| Formula | Space group | Case | Functional | Result | observed |
|---|---|---|---|---|---|
| HfTiZnN | Cmcm | - | DFT-r2SCAN | density 9.30 g/cm³; energy above competing phases -13 meV/atom; cohesive energy 5.51 eV/atom; states at Fermi level 0.44 per eV per atom | - |
| Li2CoIn8 | P4/mmm | - | DFT-r2SCAN | shear modulus 20 GPa; Young's modulus 54 GPa | - |
| CdCuAgSiSe$_{4}$ | I-4, No. 82 | - | AMSET without the carriers' screening of phonons (r2SCAN's bands fitted to HSE06's, with spin-orbit coupling) | mobility of holes at 300 K by AMSET 39 cm²/(V s); peak power factor with holes at 300 K by AMSET 8.6 μW/(cm K²); Seebeck coefficient with 10¹⁹ holes per cm³ at 300 K by AMSET 297 μV/K; peak figure of merit with holes at 300 K for an assumed lattice 0.19; mobility of holes at 300 K by AMSET along the second-best axis 40 cm²/(V s); rate at which polar phonons scatter holes in the pure crystal at 300 K 55.0 per ps | - |
| SrZnSnSe4 | Ama2 | - | r2SCAN+rVV10 | density 4.97 g/cm³; energy above competing phases 12 meV/atom; cohesive energy 3.64 eV/atom | SrZnSnSe4 (orthorhombic): density = 5.009 g/cm³ (X-ray density) |
| BeCdTe$_{2}$ | I-42d, No. 122 | - | DFT-r2SCAN | lattice thermal conductivity along a at 300 K by the Boltzmann equation in r2SCAN 6.77 W/(m K); lattice thermal conductivity along b at 300 K by the Boltzmann equation in r2SCAN 6.77 W/(m K); lattice thermal conductivity along c at 300 K by the Boltzmann equation in r2SCAN 5.84 W/(m K); free path beyond which half of the heat is carried at 300 K by the Boltzmann equation in r2SCAN 154.1 nm; mean lattice thermal conductivity with one isotope of each element at 300 K by the Boltzmann equation in r2SCAN 6.64 W/(m K); share of the heat-carrying phonons' scattering that is by four-phonon collisions at 300 K by the Boltzmann equation in r2SCAN 11.8 % | - |
| GaMnCuS$_{3}$(110) surface | I-42d, No. 122 | - | DFT-r2SCAN | ionization energy 5.64 eV | - |
| Zn2GeSiN4 | P21 | - | strained cells' levels (r2SCAN, without spin-orbit coupling) | electrons' deformation potential 7.0 eV | - |
| ZnMnCr4S8 | F-43m | start: r²SCAN | G₀W₀@r2SCAN | band gap by G0W0 from r2SCAN 1.83 eV; least direct gap within one spin by G0W0 from r2SCAN 1.83 eV; splitting of the conduction edge between the spins by G0W0 from r2SCAN 0.35 eV; splitting of the valence edge between the spins by G0W0 from r2SCAN 0.05 eV | - |
| Bi4GeSe7 | P-3m1 | (10-13) surface | DFT-r2SCAN | surface energy 0.30 J/m2 | - |
| InCd$_{2}$NaTe$_{4}$ | I-42m, No. 121 | - | r2SCAN+rVV10 | formation energy -0.60 eV/atom | - |
| ordered Hg$_{0.5}$Zn$_{0.5}$S | R3m, No. 160 | - | DFT-HSE06 | net magnetic moment 0.00 μB/atom | - |
| HfAgRbTe$_{3}$ | P2$_{1}$/m, No. 11 | - | AMSET without the carriers' screening of phonons (r2SCAN's bands fitted to HSE06's, with spin-orbit coupling) | mobility of electrons at 600 K by AMSET 11 cm²/(V s); peak power factor with electrons at 600 K by AMSET 4.8 μW/(cm K²); Seebeck coefficient with 10¹⁹ electrons per cm³ at 600 K by AMSET -371 μV/K; peak figure of merit with electrons at 600 K for an assumed lattice 0.25; mobility of electrons at 600 K by AMSET along the second-best axis 6 cm²/(V s); rate at which polar phonons scatter electrons in the pure crystal at 600 K 247.9 per ps | - |
| TmOF | P2$_{1}$/c, No. 14 | - | DFT-r2SCAN | lattice thermal conductivity in its best direction at 300 K by the Boltzmann equation in r2SCAN 10.21 W/(m K) | - |
| Zr$_{3}$N | R-3c, No. 167 | - | DFT-r2SCAN | width of the hyperbolic range of photon energy 0.00 eV; chroma C* 4; lightness L* 78; redness a* 1; yellowness b* 4; least plasma energy over polarisations 2.73 eV | - |
| TiCuAgTe$_{3}$(20-1) surface | C2/m, No. 12 | - | DFT-r2SCAN | ionization energy 5.04 eV | - |
| Zr$_{3}$GeO$_{8}$ | I-42m, No. 121 | - | G₀W₀@r2SCAN | complexity factor of the holes by G0W0 1.6; hole mass by G0W0, in the lightest direction 2.57 mₑ; hole mass by G0W0, in the heaviest direction 2.73 mₑ; assured complexity factor of the holes by G0W0 1.6; assured density-of-states mass of the holes by G0W0 3.62 mₑ | - |
| HfGeSe | P4/nmm, No. 129 | - | DFT-r2SCAN | calculated band gap 0.00 eV | - |
| CaFe2O4-type In$_{2}$SrO$_{4}$ | - | - | DFT-HSE06 | formation energy -2.01 eV/atom | - |
| T2-Al$_{2}$MgC$_{2}$ | - | - | DD-r2SCANH | excess of the least direct gap over the band gap by DD-r2SCANH 1.34 eV | - |
| rock-salt HfN | Fm-3m | - | DFT-r2SCAN | formation energy -1.88 eV/atom | formation enthalpy = -88.24 kcal/mol (cubic) |
| zircon-type VYO$_{4}$ | - | - | DFT-r2SCAN | density 4.24 g/cm³; energy above competing phases -203 meV/atom; cohesive energy 6.64 eV/atom | density = 4.22 g/cm³ (298 K) |
| PdIr$_{4}$La$_{8}$ | I4/mcm, No. 140 | - | DFT-r2SCAN | density 9.38 g/cm³; energy above competing phases 53 meV/atom; cohesive energy 5.61 eV/atom; states at Fermi level 0.91 per eV per atom | - |
| ZnCd$_{2}$Se$_{2}$S | Cmc2$_{1}$, No. 36 | - | TASK | calculated excess of the least direct gap over the band gap in TASK 0.00 eV | - |
| Ga$_{2}$ZnGeN$_{4}$ | I-42m, No. 121 | - | DFT-r2SCAN | electronic permittivity by r2SCAN 5.56 | - |